Calculated properties

| formula | symmetry | system | method | remark | result |
|---|---|---|---|---|---|
| Dy2O3 | Ia-3 | Mo on Dy's site, on the 8a site with 6 O neighbours at a mean 2.28 Å | G0W0 from r²SCAN + r²SCAN relaxation energies | less sure for a partly filled d or f shell; the host's gap may be too narrow; not converged with the cell's size; not checked against measurements | trap level E_t − E_v (3+/2+) 2.04 eV |
| ZB GaAs | - | interstitial F (F(i)) | HSE06 | a lower state may be missing; spin-orbit coupling matters here, and is left out; this method missed its lab check | trap level E_t − E_v (+/-) 0.19 eV; trap depth E_c − E_t (+/-) 1.16 eV |
| monoclinic HfO2 | - | interstitial Ti (Ti(i)) | DD-RSH-CAM | a lower state may be missing; less sure for a partly filled d or f shell; this method missed its lab check | trap level E_t − E_v (-/2-) 6.29 eV; trap depth E_c − E_t (-/2-) 0.50 eV |
| GeSi3 | P-4m2 | Cd on Si's site, an ordered alloy, on the 2g site with 2 Si + 2 Ge neighbours at a mean 2.38 Å | HSE06 | may be too deep; this method missed its lab check | trap level E_t − E_v (0/-) 0.38 eV; trap depth E_c − E_t (0/-) 0.54 eV |
| alpha-Al2O3 | - | Rh incorporated on the Al sublattice (Rh(Al)), most stable geometry for each charge state | HSE06 | not checked against measurements | trap level E_t − E_v (0/-) 5.37 eV; rate of change with pressure of E_T − E_V for the (0/-1) level 25 meV/GPa; pressure coefficient of the energy separation from the (0/-1) level up to the CBM 26 meV/GPa |
| wurtzite GaN | P63mc | F on N's site next to Li on Ga's site, in its lowest form at each charge | DD-r²SCAN | not checked against measurements | trap level E_t − E_v (+/0) 0.59 eV; rate of change with pressure of E_T − E_V for the (+1/0) level -12 meV/GPa; pressure coefficient of the energy separation from the (+1/0) level up to the CBM 49 meV/GPa |
| InGaZnO4 | P2/m | W on In's site, with its cations ordered, on the In site with 6 O neighbours at a mean 2.19 Å, net spin 0 μB at charge +3 and 1 μB at charge +2 | DD-r²SCAN | - | trap level E_t − E_v (3+/2+) 2.49 eV; trap depth E_c − E_t (3+/2+) 1.60 eV |
| rhombohedral BaTiO3 | - | As incorporated on the O sublattice (As(O)) | HSE06 | an unsure finite-size correction; the host's gap is unsure; not checked against measurements | trap level E_t − E_v (5+/3+) 1.80 eV; trap depth E_c − E_t (5+/3+) 2.49 eV |
| HfSiO4 | I41/amd | B on O's site | G0W0 from r²SCAN + r²SCAN relaxation energies | an unsure finite-size correction; the host's gap may be too narrow; not converged with the cell's size; not checked against measurements | trap level E_t − E_v (5+/3+) 2.93 eV |
| cubic Y2O3 | Ia-3 | Mo on Y's site, on the 8a site with 6 O neighbours at a mean 2.28 Å | G0W0 from r²SCAN + r²SCAN relaxation energies | less sure for a partly filled d or f shell; the host's gap may be too narrow; not converged with the cell's size; not checked against measurements | trap level E_t − E_v (3+/2+) 2.13 eV |
| C on Se's site in free-standing monolayer 1T-PtSe2 | - | - | rev-vdW-DF2 | such values missed their lab check | trap level E_t − E_v (+/0) -0.24 eV; trap depth E_c − E_t (+/0) 1.55 eV; charge-state transition energy E(+1/0) on the absolute vacuum scale -6.10 eV; trap level E_t − E_v (0/-) 1.56 eV; trap depth E_c − E_t (0/-) -0.25 eV; charge-state transition energy E(0/-1) on the absolute vacuum scale -4.30 eV |
| amorphous indium gallium oxide (In:Ga = 1:5 in atomic ratio) with interstitial oxygen | - | at a site where it rests at charge 0 as a peroxide ion, with O bonded to Ga at 1.94 Å, Ga at 1.95 Å, and O bonded to Ga at 1.94 Å | r2SCAN | a learned potential made the glass; not checked against measurements, and a related check on crystals missed; one site in one model; includes a lasting rearrangement of the glass | trap level E_t − E_v (0/2-) 0.59 eV |